Crystal	Symmetry	Theory	Remark	Result
Mn3Al	Fm-3m	PBEsol	not the ground state	volume 11.1 Å³ per atom
Ti3Pt2PdGa2Al	Amm2	HSE06	doubtful: the average over energy may be far from the value at the Fermi level itself, and can even change the other way	D(E) averaged from about 0.2 eV below to about 0.2 eV above EF 0.287 states/eV per atom
La3GeTe2	P-3m1	WC	-	D(E) averaged from about 0.2 eV below to about 0.2 eV above EF 0.397 states/eV per atom
tetragonal LaVO4	I41/amd	r2SCAN	-	elastic stiffness c33 293.6 GPa; elastic stiffness c44 37.41 GPa; Poisson's ratio (Voigt–Reuss–Hill average) 0.361; polycrystalline P-wave velocity 5.968 km/s; speed of sound (shear waves, polycrystal) 2.783 km/s; Debye temperature from elastic constants 376.6 K